First-principles data

Crystal & Case & Method & Remark & Result \\
\hline
O vacancy whose neighbors include 2 N in place of 2 O, near the interface of a-Al$_2$O$_3$ on a-InGaZnO$_4$ & 0.6 Å into the amorphous Al2O3 from interface 1 & HISS & one site in one model; a metastable level in HSE06; includes a wider rearrangement of the stack; the same calculation in HSE06 missed its lab check & transition level above valence band of amorphous InGaZnO4 (+3/+2) 1.85 eV; transition level above valence band of amorphous InGaZnO4 (+2/+1) 2.26 eV; transition level above valence band of amorphous InGaZnO4 (+1/0) 2.40 eV \\
oxygen vacancy with 2 neighboring O replaced by 2 N near the interface between amorphous SiO$_2$ and amorphous InGaZnO$_4$ (model 2) & 1.3 Å into the amorphous InGaZnO4 from interface 2 & HSE06 & one site in one model; a nearby site is lower; a lower state of another sort isn't counted; the defect moves or rebonds away from this site; includes a wider rearrangement of the stack; an unsure charge correction; this method missed its lab check & transition level above valence band of amorphous InGaZnO4 (+3/0) 1.52 eV \\